DFT results

DFT-PBEsol predicts that monoclinic BiK6Na6Sb3 in Cm has an avg. distance from Bi to its 11 NNs of 3.526 Å and an avg. distance from Sb to its 11 NNs of 3.506 Å.